{"compound": "Ba2TiSnO6", "space_group": "Fm-3m", "method": "PBEsol", "static εr": 30.9}
{"compound": "AgGaS2", "system": "(110) film, about 8 Å thick (on the ordered crystal's own axes)", "method": "PBE", "ionisation energy [eV]": 5.96}